Calculated properties

r²SCAN predicts that an O atom (bonded to 2 In and 1 Ga; 2.97 Å from the defect) at interstitial H (charge -1; as a hydroxyl; nearest metals Zn at 2.6 Å, In at 2.8 Å, Ga at 2.9 Å, Ga at 2.9 Å and In at 3.1 Å) in amorphous InGaZnO4 of low density (5.53 g/cm³) (remark: such values missed their lab check; a learned potential made the glass; it may ionize in a larger cell; metals trap two of the electrons, and in HSE06 such forms are almost never as stable as charge +1) has a C_Q (e²qQ/h) of ¹⁷O of 4.77 MHz and an electric-field-gradient (EFG) asymmetry η of 0.47.